Within PW6B95-D3(BJ)//ωB97X-D3(BJ), the reaction of WO(NH2)2F2 with NH3 to form WO(NH2)3F and HF in the gas phase (remark: the same calculation in ωB97M-V missed its lab check on transition metals' reaction enthalpies) is found to have a heat of reaction ΔH at 298 K of 44.7 kJ/mol. Within RPBE, a single Fe atom adsorbed at an A-type, square-microfaceted step of Co(0001) is found to have an adsorption energy difference between the foot of the step and the terrace (step minus terrace, negative if the step is favored) of -0.567 eV. HCOOH* dissociation to COOH* + H* on F/Mo(321) with 10.8 F atoms/nm² (supercell area of 1.11 nm²) was studied in optB88-vdW//rev-vdW-DF2 (remark: the same calculation in rev-vdW-DF2 missed its lab check on clean surfaces' barriers), where its activation barrier relative to the adsorbed reactant equals 0.78 eV and its ETS(covered) − ETS(clean), both relative to the gas phase equals 1.45 eV. Within DFT (r2SCAN), N on Si's site next to Se on Si's site in diamond cubic Si (Fd-3m) (net spin 0 μB at charge +1 and 1 μB at charge 0) (remark: depends on the cell's size; such barriers missed their lab check, and real ones can be far lower) is found to have an electron capture barrier Eb (classical, CCD, initial charge state q = +1) of 0.05 eV and a Marcus barrier height for electron trapping at the defect with charge +1 of 0.04 eV. SnO2 (P42/mnm) (rutile-type structure, in shear on (110) along [001], other stresses relaxed) was studied in DFT (r2SCAN), where its interatomic distance of the most elongated Sn-O neighbor pair at 17.5% applied shear strain equals 2.120 Å, its interatomic distance of the most elongated Sn-O neighbor pair at 21% applied shear strain equals 2.149 Å, its interatomic distance of the most elongated Sn-O neighbor pair at 24.5% applied shear strain equals 2.190 Å, its interatomic distance of the most elongated Sn-O neighbor pair at 28% applied shear strain equals 2.247 Å and its interatomic distance of the most elongated Sn-O neighbor pair at 31.5% applied shear strain equals 2.322 Å. Within hybrid DFT (HSE06), a defect pair of a Sc dopant on an Al site and an Al monovacancy in AlN (global-minimum configuration found for each charge state) (remark: not checked against measurements) is found to have a relaxation volume at charge -3, Fermi level at the top of the valence band of 12.3 Å3, a relaxation volume ΔV_rel of the -3 charge state, Fermi energy at the conduction band edge of -8.7 Å3, a linear strain dependence of the formation energy under in-plane biaxial tension on (001), defect charge -3, Fermi level pinned at the valence band edge of -771 meV/%, a dE_f/dε for uniaxial stress ∥ [100] (ε > 0 in tension, q = -3, EF = E_VBM, min. over orientations) of -290 meV/% and a maximum strain derivative of the defect formation energy over orientations, uniaxial tension along [100], charge state -3, Fermi level at the VBM of -265 meV/%. AlSb (F-43m) with Se on 1.56% of the Sb sites (2.7×10²⁰ cm⁻³) (periodic array of neutral dopants, at the undoped r2SCAN+rVV10 lattice, no spin-orbit coupling) was studied in DFT (r2SCAN) (remark: not checked against measurements), where its calculated Eg (undoped host) equals 1.469 eV. a freestanding ZrO2 membrane with (101) faces and 8 cation layers, derived from the monoclinic P21/c polymorph (adsorbate density 2 H2O/42 Å² on each face) was studied in r2SCAN+rVV10 (remark: not checked against measurements), where its ECoN in cation layer 1 from the surface (mean of both sides) equals 5.8, its ECoN in cation layer 2 from the surface (mean of both sides) equals 6.6, its ECoN in cation layer 3 from the surface (mean of both sides) equals 6.6 and its ECoN in cation layer 4 from the surface (mean of both sides) equals 6.7. A defect pair of a Li dopant on a Zn site and a Mg dopant on a Zn site in monoclinic ZnGaInO4 (P2/m) (Ga and Zn ordered in rows, charge +1, spin 1, about Cs symmetry, nucleus: Ga with 4 O at 1.84 to 1.87 Å, 2.67 Å from the atom with the most spin, mean of 2 alike) was studied in r2SCAN on HSE06 geometries (remark: the isotropic part lacks core polarization; in a test radical the isotropic part was over 25% off the all-electron value), where its ⁶⁹Ga isotropic hyperfine coupling equals -18.3 MHz and its Ga-69 dipolar hyperfine constant A_dip (A∥ = A_iso + 2A_dip) equals 0.26 MHz. Within hybrid DFT (HSE06), interstitial O in amorphous In-Ga-Zn oxide (In:Ga:Zn = 2:1:2) (at a site where it rests at charge 0 as a peroxide ion, with O bonded to Zn at 2.10 Å, In at 2.20 Å, In at 2.23 Å, and O bonded to In at 2.30 Å, In at 2.41 Å, In at 2.44 Å, Fermi level at the conduction band minimum, against ½O2) (remark: a learned potential made the glass; not checked against measurements, and a related check on crystals missed; one site in one model) is found to have an energy of formation for charge state 0 of 1.00 eV and an energy of formation for charge state -2 of -0.83 eV. H interstitial in 4:1:1 (In:Sn:Zn) amorphous In-Sn-Zn oxide (simulation cell of 150 atoms, sample ID 2) was studied in HISS + transition-state theory with r2SCAN prefactors (remark: a learned potential made the glass; the activation energy is too high, to judge by measurements on In-Ga-Zn oxides), where its Ea of defect diffusion in charge state +1, 100–400 °C equals 1.10 eV and its log10 D0 (cm²/s), q = +1, 100–400 °C equals -1.9. Within rev-vdW-DF2, the F adatom on the Se side of free-standing monolayer Janus 2H-WSSe (remark: a carrier spreads over the cell; its spin or shape changed in this method; not checked against measurements) is found to have a binding energy of the free neutral atom to the sheet (positive if bound) of 1.94 eV.